DFT results

ωB97M-V/SMD//B3LYP-D4 with no outer waters predicts that aqueous-phase [VO(HPO4)(H2O)4] (distorted octahedral, doublet, ligand bound by 1 phosphoryl O, protonated at phosphoryl O; ligand, in any protonation state: phosphate) has an intrinsic atomic orbital charge on V of 1.43 e, an intrinsic atomic orbital charge on the HPO4 ligand of -1.41 e, a mean intrinsic atomic orbital charge per water ligand of 0.13 e, an intrinsic atomic orbital charge on the oxo ligand of -0.52 e, an intrinsic atomic orbital charge on the most positive H of 0.447 e and a spin population on V of 1.11.
ωB97M-V/SMD//B3LYP-D4 with no outer waters predicts that aqueous-phase [VO(C6H6O7)(OH)(H2O)] (distorted octahedral, singlet, ligand bound by 1 alcohol O and 2 carboxyl O, protonated at carboxyl O ×2; ligand, in any protonation state: citrate) has an intrinsic atomic orbital charge on V of 1.47 e, an intrinsic atomic orbital charge on the citrate ligand of -0.92 e, an intrinsic atomic orbital charge on the hydroxide ligand of -0.32 e, an intrinsic atomic orbital charge on the water ligand of 0.21 e, an intrinsic atomic orbital charge on the oxo ligand of -0.44 e and an intrinsic atomic orbital charge on the most positive H of 0.450 e.